Computed values

compound & symmetry & case & method & substitution energy E_sub [eV] \\
\hline
SbAs3Te6 & P21/m & P substituting for As (site 1 of 3), 1 in 12 & rVV10 & 0.44 \\